{"compound": "wurtzite GaN", "space_group": "P63mc, No. 186", "system": "Li dopant on a Ga site paired with a Mn dopant on a Ga site, charge -2, spin 2, about Cs symmetry, nucleus: Mn with 4 N at 1.85 to 2.04 Å, part of the defect and with the most spin", "method": "DD-PBE0 on HSE06 geometries", "remark": "transition-metal guests' couplings missed their lab check; the orbital term is left out, and may be large", "⁵⁵Mn Fermi contact parameter [MHz]": -106, "axial hyperfine constant b(⁵⁵Mn) (A∥ = A_iso + 2b) [MHz]": -20.6}